Ca<sub>4</sub>Cu<sub>3</sub>Al [Pmm2, No. 25], point defect Ag<sub>Cu</sub> (site 1 of 3), 1/12 substitution by r²SCAN+SOC (remark: doubtful: it includes the strain energy of another functional's geometry) → substitutional energy -0.37 eV
Ca<sub>2</sub>Ag<sub>4</sub>ZnGa<sub>3</sub> [C222, No. 21], point defect In<sub>Ga</sub> (4-fold site), 1/9 substitution by DFT (LDA) (remark: doubtful: it includes the strain energy of another functional's geometry) → substitutional energy 0.04 eV
Sc<sub>4</sub>C<sub>3</sub> [I-43d, No. 220], point defect Ge<sub>C</sub>, 1/12 substitution by DFT-r2SCAN → substitutional energy 1.21 eV
Cr [Pm-3n, No. 223], point defect Pd<sub>Cr</sub> (12-fold site), 1/32 substitution by optB86b-vdW (remark: doubtful: it includes the strain energy of another functional's geometry) → substitutional energy 0.49 eV
pyrochlore Gd<sub>2</sub>Sn<sub>2</sub>O<sub>7</sub>, point defect Si<sub>O</sub> (next to 4 Gd), 1/28 substitution by SCAN+rVV10 → substitutional energy 13.21 eV
SrAl<sub>4</sub>O<sub>7</sub> [C2/c, No. 15], point defect Sc<sub>Al</sub> (site 2 of 2), 1/8 substitution by DFT (LDA) (remark: doubtful: it includes the strain energy of another functional's geometry) → substitutional energy -0.20 eV
WPt [Amm2, No. 38], point defect Pd<sub>Pt</sub> (next to 4 Pt and 8 W), 1/18 substitution by DFT-HSE06 → substitutional energy 0.58 eV
Zr<sub>5</sub>Ir<sub>3</sub> [P6<sub>3</sub>/mcm, No. 193], point defect Hf<sub>Zr</sub> (8-fold site), 1/20 substitution by DFT-HSE06 → substitutional energy -0.07 eV